Si at the Σ13 (431)[-111] symmetric tilt grain boundary in fcc Cu, substituting on the most open Cu site, one solute atom per 0.98 nm² by r2SCAN (remark: this method missed its lab check) => segregation energy from a substitutional site in bulk Cu (negative if bound) 0.10 eV